First-principles data

1. BiSbSe3 [R3m], sheet, 1 layer: SevenNet-l3i5+D3(BJ) (machine-learned potential) E_form -0.27 eV per atom
2. K4ZnCSe [R3m], (11-20) surface, 13.8 Å film: PBE surface energy σ 0.25 J/m²
3. InGaAl4N6 [P3m1]: PBEsol unit cell dimension a 3.186 Å, c-axis lattice parameter 15.56 Å
4. Ge13Si [R3m], neutral point defect Vac_{Ge} (site 10 of 13), supercell of 42 atoms, under germanium-rich conditions: PBEsol (remark: doubtful) defect formation energy 2.13 eV
5. In2AlAsSb2(0 1 0) surface [Imm2], 6.6-Å-thick slab: PBEsol EA 4.57 eV
6. NbW [Cmmm], neutral point defect O_{i}, supercell of 32 atoms: PBE density of states within about 0.4 eV of the Fermi energy 0.602 states/eV per atom
7. Pt2SSe3 [Pm], sheet, 2 layers: r2SCAN+D3(BJ) (remark: doubtful) EA 4.97 eV
8. Ti2Si3C5 [P3m1]: LDA (remark: doubtful: it includes the strain energy of another functional's geometry) E_form -0.16 eV per atom
9. ScAg2 [I4/mmm], (001) surface, 9.0 Å film: PET-OMat-S (machine-learned potential) surface energy σ 1.20 J/m²
10. Ni3Fe, (111) film, about 8 Å thick, with Pd for the outermost Ni: r2SCAN (remark: doubtful) density of states within about 0.2 eV of the Fermi energy 0.540 states/eV per atom, DOS spin polarization near E_F -27.09 %
11. rock-salt KCl [Fm-3m], Rb substituting for K, 1 in 16: PBEsol substitutional energy 0.05 eV
12. Hf2ZrTiS8, neutral point defect Vac_{S} (next to 1 Hf and 2 Ti) in a sheet, 36-atom cell, μ_i = μ_i(pure element): r2SCAN (remark: doubtful: it includes the strain energy of another functional's geometry) defect formation energy 2.29 eV